DFT results

Bi2AmO4At in No. 123 / HSE06 / theoretical energy gap: 1.2 eV
Cu3CdCl8 in No. 12 / r2SCAN+rVV10 shifted to the HSE06 gap / zero-frequency electronic refractive index: 1.96 / optical dielectric constant: 3.85 / n at 589 nm: 2.07 / long-wavelength birefringence: 0.291 / birefringence value (Δn) at λ = 589 nm: 0.358 / photon energy at which the direct absorption coefficient reaches 1 μm⁻¹: 2.55 eV
NbCo6Al5 in Cmmm / r2SCAN / shear modulus: 114 GPa / Young's modulus: 282 GPa / Poisson ratio: 0.24 / volumetric mass density: 6.69 g/cm^3 / B: 178 GPa / AU: 0.25
Tl2CeInCl6 in No. 14 / r2SCAN+U / Ce local moment: 0.99 μ_B
C12H12N2O3S in No. 2 / r2SCAN+rVV10 / mean atomic volume: 10 Å3/atom
alpha1-chromium(II) diphosphate / r2SCAN+U / DOS effective mass md* of the conduction band: 14 m0 / NC (300 K): 1.4e+21 cm⁻³ / energy distance to the next-lowest conduction band with the same spin orientation: 0.00 eV / density of states effective mass of holes: 16 m0 / effective density of states at the valence band edge at room temperature: 1.5e+21 cm⁻³ / valence-band separation Ev1 − Ev2 within the VBM spin channel: 0.00 eV
Fe2CrSe4 in Cm / r2SCAN / zz component of the Cr electric-field-gradient tensor in its principal axis system: 0.94 ×10²¹ V/m² / asymmetry parameter η of the Cr EFG tensor: 0.98 / unsigned quadrupole coupling constant (QCC) of Cr: 3.42 MHz / highest ν_NQR(Cr): 1.96 MHz
Sc4Hf2Al3N3 in No. 15 / r2SCAN / average atomic basin volume of scandium from Bader analysis: 10.7 Å^3 / average atomic basin volume of hafnium from Bader analysis: 15.0 Å^3 / average atomic basin volume of aluminum from Bader analysis: 26.3 Å^3 / average atomic basin volume of nitrogen from Bader analysis: 13.4 Å^3
La8Ir3Pt2 in No. 2 / r2SCAN / NN La–Ir separation: 2.78 Å / NN La–Pt separation: 2.92 Å
BaMn6O12 in No. 12 / HSE06 / size of the largest magnetic moment inside any manganese atomic sphere: 3.29 μ_B
K2BaOsO5 in No. 71 / HSE06 / size of the largest magnetic moment inside any osmium atomic sphere: 0.84 μ_B
CuNiCr2O8 in C2/m / r2SCAN+U / mean Bader charge on copper atoms: 1.36 e / mean Bader charge on nickel atoms: 1.45 e / mean Bader charge on chromium atoms: 2.21 e / mean Bader charge on oxygen atoms: -0.90 e